Simulation summary

crystal	symmetry	theory	net magnetization [Bohr magnetons per atom]	lab value
monoclinic FeAsO4	P21/c	r2SCAN+U	0.00	-
CsFeF<sub>3</sub>	No. 65	r2SCAN+U	0.00	CsFeF3 (6H, P63/mmc): saturation moment per atom 0.262 μB